First-principles data

[GGA-PBEsol] AgCuAl2 (P-6m2): formation energy = -0.10 eV/atom
[GGA-PBEsol] Hf₄C₃N (Cmmm), S_N, 1/4 substitution: substitution energy = 1.86 eV
[rev-vdW-DF2] zirconium triselenide (ZrSe₃) (P2₁/m), two-dimensional (2D) nanosheet, 2-layer: electron affinity = 5.28 eV
[GGA-PBE] Ag₂Y₃, (100)-cut slab, around 8 angstroms thick, outermost silver swapped out for copper: work function = 3.29 eV
[PET-OMat-S (machine-learned potential)] ordered Rb₀.₅K₀.₅Cl(110) slab (P4/mmm), 19.7 Å thin film: surface energy = 0.10 J/m2
[GGA-PBEsol] ordered Sn₀.₅Ge₀.₂₅Si₀.₂₅O₂ (Cmmm), In_Sn, 1/4 substitution: computed widest gap near the Fermi level = 1.510 eV, computed gap between filled and empty levels = 0.000 eV
[r²SCAN] Co₆MoNb (P6̄m2) (remark: doubtful: a missing or small moment may come from starting with too little spin, or none): lattice constant a = 5.084 Å, lattice constant c = 4.076 Å
[GGA-PBEsol] W2MoGeSi5 (Cm): shortest distance between two atoms = 2.577 Å
[PBE+D3(BJ)] HfZr2S2Se4 (P3m1), Bi substituting for Se (site 3 of 4), 1 in 16: lattice constant a = 3.683 Å, lattice constant c = 18.08 Å, mean distance from the doped site to its 3 nearest neighbours = 3.053 Å, change in volume per atom = 0.586 %
[GGA-PBEsol] ordered PbS₀.₅Se₀.₅(110) slab (P4/mmm), 6.0 Å thin film: ionization energy = 4.38 eV
[mBJ] ordered Rb₀.₅Na₀.₅H (P4/mmm), Sr_Rb, 1/8 substitution: computed widest gap near the Fermi level = 4.366 eV, computed gap between filled and empty levels = 0.000 eV
[r²SCAN] α-Bi2Pd (C2/m), (001) surface, 5.6 Å film: density of states within about 0.2 eV of the Fermi level = 0.528 states/eV per atom
[SevenNet-0 (machine-learned potential)] VTiO₄(100) slab (P4̄2₁m), 9.2 Å thin film: surface energy = 0.50 J/m2
[SevenNet-l3i5+D3(BJ) (machine-learned potential)] Al₃ScYN₅ (Imm2) (remark: doubtful: the cell and its end members may not have kept one structure): energy of mixing from YSc4N5 and YAl4N5 in the Immm structure = 77.65 meV/atom
[GGA-PBEsol] ordered Sn₀.₂₅Ge₀.₂₅Si₀.₅O₂ (Imm2), neutral V_O (site 3 of 4), cell size N_atoms = 36: computed widest gap near the Fermi level = 2.021 eV, computed gap between filled and empty levels = 2.021 eV
[GGA-PBEsol] ordered PbMo₀.₅W₀.₅O₄ (I4̄): volume = 14.7 Å³/atom